Task: estimate the r2SCAN+rVV10 result for the band of the antisymmetric Al-O stretch of OH bonded to two Al (one mode per cell) at the reacting site after the step Ru(chd)(CO)3 → Ru(chd)(CO)2* + CO (chd = 1,3-cyclohexadiene) on hydroxylated α-Al2O3(0001) surface with 15.3 bridging OH groups per nm² (simulation cell of 1.4 nm²) (remark: not checked against measurements; the product may have lower forms; less sure, as it couples to atoms that were held).
Answer: IR band intensity per simulation cell (electric field along the surface normal) 14 km/mol

Q: What does ωB97M-V/SMD//B3LYP-D4 give for the splitting of the Si–Si linkage in Si(SiH3)2(OH)-SiH3 (a molecular model of silicon) by the combined action of two HF in water (associative reaction path, 1 M etchant as a preformed complex, 3 added explicit waters) (remark: this method missed its lab check)?
A: The electronic energy of the pre-reaction complex with respect to the separated reactants is -25.3 kJ/mol.

Q: What does r2SCAN-D4/SMD//B3LYP-D4 give for the aqueous-phase attack of the HF2⁻ ion that cleaves the Si–N bond of Si(NH2)3-NH2 (a cluster representing silicon nitride) (2 extra explicit H2O, [etchant] = 1 M, associative pathway) (remark: this method missed its lab check)?
A: The free energy of the pre-reaction complex with respect to the isolated reactants at 25 °C is 16.9 kJ/mol, the activation free energy from the separated reactants to the first transition state (Si–F bond formation) at 25 °C is 39.0 kJ/mol, the free-energy difference at 25 °C (first intermediate, an adduct, minus separated reactants) is -24.6 kJ/mol, the Gibbs free energy of the second intermediate (adduct) relative to the separated reactants at 25 °C is -23.7 kJ/mol, the ΔG of TS2 vs. separated reactants (Si–N cleavage, 25 °C) is 4.4 kJ/mol and the ΔG of the product complex vs. separated reactants (25 °C) is -65.9 kJ/mol.

Task: estimate the HSE06 ΔSCF on r2SCAN geometries result for a Zn atom (neighbours O at 1.86, 2.02, 2.16 and 2.18 Å; nearest metal Zn at 2.87 Å; 2.42 Å from the defect) at an O vacancy (charge +2; the missing O was bonded to 1 Ga and 2 Zn; nearest metals Zn at 1.9 Å, Ga at 2.4 Å, Zn at 2.4 Å, Ga at 2.7 Å and Zn at 2.8 Å) in amorphous Ga-Zn mixed oxide with a molar Ga-to-Zn ratio of 1:1 (remark: not checked against measurements; a learned potential made the glass; without the cell's charged background, about 0.2 eV higher per unit of positive charge).
Answer: Zn 2p core-level shift (CLS) from the mean Zn binding energy in the pristine film 0.73 eV